tetragonal PtCu2Al3 (P4/mmm), sheared by +2.25% between the [001] and [100] axes by MACE-MPA-0 (machine-learned potential) => elastic strain energy 1.678 meV/atom, stress in shear 1.740 GPa
YZrFe2Co2 (Imm2) by MACE-MPA-0 (machine-learned potential) => formation energy from the elements -0.20 eV atom⁻¹
rhombohedral PbHgZn3S5 (R3m) by LDA => directional harmonic mean hole mass ⟨1/m_h*⟩⁻¹ 0.615 mₑ
monoclinic Hg5Se2Te3 (Cm) by SevenNet-0 (machine-learned potential) => V/N 34.5 Å^3/atom